compound & system & method & remark & orders of magnitude by which uptake on W(110) is faster than on HfO2 at 150 °C & orders of magnitude by which uptake on W(110) is faster than on HfO2 at 250 °C & orders of magnitude by which uptake on W(110) is faster than on HfO2 at 350 °C \\
\hline
bare W(110) versus amorphous HfO2 with 6.7 OH per nm² & initial uptake of tetrakis(dimethylamido)hafnium after the inhibitor thiophene (100 Pa; a layer with a one-molecule gap in each cell wherever it stays), precursor at 10 Pa & transition-state theory on r2SCAN+rVV10 (no better than guessing on published processes) & this method missed its lab check on sticking probabilities; first steps on ideal surfaces, not a film's selectivity; one patch of a glass that a learned potential made; this approach missed its lab check on selectivity; uptake on W(110) is rough & -4.1 & -5.4 & -6.2 \\